First-principles data

CaCd3Zn in I4mm; SevenNet-0 (machine-learned potential) (remark: without LO-TO splitting); top zone-centre optical mode 180 cm-1
Sc2ZnIn in P4/mmm, +2.25% [100]/[001] shear strain; GGA-PBEsol (remark: without LO-TO splitting); top zone-centre optical mode 227 cm-1
Ba2TaO4 in I4/mmm, 2 GPa; HSE12 (remark: without LO-TO splitting); top zone-centre optical mode 555 cm-1
2H delafossite AuAlO2; LDA+U (remark: without LO-TO splitting); top zone-centre optical mode 793 cm-1
Ga3Al2N5 in I-4m2; r²SCAN (remark: without LO-TO splitting); top zone-centre optical mode 800 cm-1
Cs2PbI4 in C2/m; r²SCAN (remark: without LO-TO splitting); top zone-centre optical mode 93 cm-1
NaBaAs in P6_3/mmc; GGA-PBEsol (remark: without LO-TO splitting); top zone-centre optical mode 172 cm-1
LaFBr2 in P63/mmc, on the lattice of LaFI2; r²SCAN+D3(BJ) (remark: without LO-TO splitting); top zone-centre optical mode 274 cm-1
MgHfPt2 in Fm-3m; GGA-PBEsol (remark: without LO-TO splitting); top zone-centre optical mode 276 cm-1
Rb4SeTe in R-3m, -3.6% biaxial strain in the (11-20) plane, other dimensions held; r²SCAN (remark: without LO-TO splitting); top zone-centre optical mode 120 cm-1
CsLiGeF6 in P312, using the RbLiGeF6 cell parameters; r²SCAN (remark: without LO-TO splitting); top zone-centre optical mode 630 cm-1
ordered Sc0.5In0.5N in R3m; vdW-DF-cx (remark: without LO-TO splitting); top zone-centre optical mode 581 cm-1
LaZrGe in P4/nmm; PET-OMat-S (machine-learned potential) (remark: without LO-TO splitting); top zone-centre optical mode 207 cm-1
monoclinic Ga2O3, (001) plane strained biaxially by +2%; GGA-PBEsol (remark: without LO-TO splitting); top zone-centre optical mode 722 cm-1; vs experiment: unstrained Ga2O3 (β, C2/m): highest zone-centre phonon 763 cm⁻¹ (298 K, Ag(10), highest Raman-active mode)
Co2AlSi in Fm-3m, +1.6% biaxial strain in the (110) plane; vdW-DF2 (remark: without LO-TO splitting); top zone-centre optical mode 328 cm-1
HfTiSn2C4 in P3m1, -3% (11-20) biaxial strain, out-of-plane dimension fixed; GGA-PBEsol (remark: without LO-TO splitting); top zone-centre optical mode 776 cm-1
Ga2AlAs3 in P3m1, 4 GPa; GGA-PBEsol (remark: without LO-TO splitting); top zone-centre optical mode 386 cm-1
CdRu2Al3 in P4/mmm; GGA-PBEsol (remark: without LO-TO splitting); top zone-centre optical mode 412 cm-1
AuAlSe2 in P4_2/m; GGA-PBEsol (remark: without LO-TO splitting); top zone-centre optical mode 419 cm-1
AgSc2AsSe2 in I-4m2, +3% uniaxial strain along [100]; r²SCAN (remark: without LO-TO splitting); top zone-centre optical mode 268 cm-1
YZrB4 in Immm; GGA-PBEsol (remark: without LO-TO splitting); top zone-centre optical mode 731 cm-1
Hg2ZnSSe2 in Imm2, using the Cd2ZnSSe2 cell parameters; r²SCAN (remark: without LO-TO splitting); top zone-centre optical mode 265 cm-1
Sn5SSe2Te2 in I4mm; GGA-PBEsol (remark: without LO-TO splitting); top zone-centre optical mode 193 cm-1
BaAg2As2 in P4/mmm; GGA-PBEsol (remark: without LO-TO splitting); top zone-centre optical mode 166 cm-1